Computed values

crystal	symmetry	case	theory	remark	result	experiment
tetragonal NbSiAs	P4/nmm	(100) facet, 6.9 Å film	PBEsol	-	nearest-neighbor distance averaged over all atoms 2.558 Å; geometric slab thickness excluding atomic radii 5.210 Å; shortest interatomic distance d_min 2.436 Å	-
trigonal HfTi2N3	P-3m1	-	MACE-MPA-0 (machine-learned potential)	without LO-TO splitting	highest-frequency Γ mode without LO–TO splitting 510 cm⁻¹	-
tetragonal HfTi2Fe	P4/mmm	(110) facet, 6.3 Å film	PET-OMat-S (machine-learned potential)	-	surface energy 1.66 J/m2	-
C40 NbSi2	P6222	(0001) surface, 10.9 Å film	PBEsol	-	density of states within about 0.2 eV of the Fermi energy 0.750 states/eV per atom	-
orthorhombic CsKCl2	Cmcm	-	PET-MAD-S 1.6 (machine-learned potential)	-	volume per atom 35.9 A^3/atom	-
C	Fd-3m	(110) surface, 7.5 Å film, hydrogen-capped	HSE06@PBE	-	computed energy band gap 2.95 eV	bulk C (diamond, Fd-3m): band gap = 5.5 eV (300 K)
monoclinic Cd3Zn2S3Se2	Cm	Sb_S center (next to 1 Cd and 3 Zn), 1 in 9	MACE-MPA-0 (machine-learned potential)	-	substitution energy E_sub 2.01 eV	-
In2Al2PAs3	R3m	neutral In vacancy (next to 1 As and 3 P), 32-atom cell	LDA	-	average outward breathing displacement of the defect's nearest neighbours -0.228 Å; greatest distance moved by any host atom 0.253 Å	-